First-principles data

When S substituting for Co at the symmetric Σ3 [1-10] tilt grain boundary with (112) boundary plane in fluorite CoSi2 (on the Co site under the strongest compression, 1 solute/1.04 nm²) is calculated with r2SCAN (remark: not checked against measurements), the E_seg relative to a substitutional site in bulk CoSi2 (negative if bound) is 0.65 eV.
When Co incorporated on the Si sublattice where Si-terminated CoSi2(111) meets Ta-terminated WC-type TaN(0001) in a coincidence lattice (antisite on the Si sublattice at 2.9 Å from the interfacial plane, 0.86 nm² per antisite, 7:12 supercell matching, rotation 10.9°, in-plane strain in TaN of -2.2% and -2.2%) is calculated with r2SCAN (remark: not checked against measurements; an idealized interface, with no sites tried inside the TaN; the antisite atom relaxes over 1 Å off that site), the E_seg relative to a substitutional site in bulk CoSi2 (negative if bound) is -0.34 eV.
When P substituting for Co at the coincidence interface of Si-terminated CoSi2(111) with Ru(0001) (interface of 7:13 surface cells, lattices rotated 5.2° relative to each other, Ru strain components 2% and 2%, one Co atom per 0.86 nm² replaced by the solute at 1.4 Å from the interface) is calculated with r2SCAN (remark: not checked against measurements; an idealized interface, with no sites tried inside the Ru), the E_seg relative to a substitutional site in bulk CoSi2 (negative if bound) is 0.42 eV.
When substitutional Cu on the Si site at the Si-terminated CoSi2(111)/β-Si3N4(0001) coincidence interface (substituting at the Si site of greatest compression, areal density one solute per 0.49 nm², 4:1 cell matching, rotation angle 0°, Si3N4 in-plane strains of -1.2% and -1.2%) is calculated with r2SCAN (remark: not checked against measurements; an idealized interface, with no sites tried inside the Si3N4), the E_seg relative to a substitutional site in bulk CoSi2 (negative if bound) is 0.04 eV.
When Cl substituting for Co at the coincidence interface of Si-terminated CoSi2(111) with bcc Ta(110) (1.22 nm² of interface per solute atom, supercell with 5:8 surface cells, rotation angle 24.7°, in-plane strains in Ta of 0.5% and -1.5%) is calculated with RPBE (remark: not checked against measurements; an idealized interface, with no sites tried inside the Ta; the solute relaxes over 1 Å off that site), the minimum segregation energy over all sites, relative to a substitutional site in bulk CoSi2 (negative if bound) is -0.86 eV.
When the Sb atom occupying an interfacial Si site in the CoSi2(111)/3C-SiC(111) coincidence structure (both slabs Si-terminated) (substituting for Si 1.0 Å from the interface plane, one solute atom per 1.10 nm², matched at 9:13 surface cells, rotated by 13.9°, SiC strained by 1.5% and 1.5%) is calculated with r2SCAN (remark: not checked against measurements; an idealized interface, with no sites tried inside the SiC), the E_seg relative to a substitutional site in bulk CoSi2 (negative if bound) is -0.27 eV.
When P substituting for Co at the coincidence interface of Si-terminated CoSi2(111) with Ti(0001) (substituting on the most compressed Co site, one solute atom per 0.86 nm², matched at 7:12 surface cells, rotated by 10.9°, Ti strained by -2.2% and -2.2%) is calculated with r2SCAN (remark: not checked against measurements; an idealized interface, with no sites tried inside the Ti; the partner has distorted; the host has moments that may be an artifact; the interface was relaxed in a higher electronic state), the E_seg relative to a substitutional site in bulk CoSi2 (negative if bound) is 0.32 eV.
When Si substituting for Co at the coincidence interface of Si-terminated CoSi2(111) with N-terminated wurtzite AlN(000-1) (substituting on the most compressed Co site, one antisite atom per 1.10 nm², matched at 9:13 surface cells, rotated by 13.9°, AlN strained by 0.7% and 0.7%) is calculated with r2SCAN (remark: not checked against measurements; an idealized interface, with no sites tried inside the AlN), the E_seg relative to a substitutional site in bulk CoSi2 (negative if bound) is 0.89 eV.